Calculated properties

1. GeSe (F-43m): DFT (PBEsol) relative energy vs. the R3m polymorph 341.2 meV per atom
2. LiNaSe (F-43m), -0.75% equibiaxial strain in (001): GW (G0W0@PBE) theoretical electronic band gap 4.11 eV
3. PtTiSi2 (Pmmm): DFT (PBE) density of states N(E) averaged over approximately EF ± 0.4 eV 0.559 states/eV per atom
4. SnMo2Te6 (P-3m1): DFT-LDA (remark: doubtful: it includes the strain energy of another functional's geometry) heat of formation -0.01 eV atom⁻¹
5. Al5Ga3As8 (P3m1), +1.2% equibiaxial strain in (11-20): GFN1-xTB (tight binding) volume 22.9 Å³ per atom
6. HgCdSe2 (P-4m2), +0.5% equibiaxial strain in (001): DFT (PBE) perpendicular strain ε⊥ along the (001) normal -0.743 %
7. NiSrOTe (Cmcm): r2SCAN meta-GGA density of states N(E) averaged over approximately EF ± 0.2 eV 0.275 states/eV per atom
8. SnGe2O6 (C222): DFT (PBEsol) a-axis length 5.513 Å, cell parameter along the b axis 9.810 Å, c-axis lattice parameter 6.154 Å, crystallographic density Dx 3.592 g/cc, average distance from each atom to its closest neighbor 1.774 Å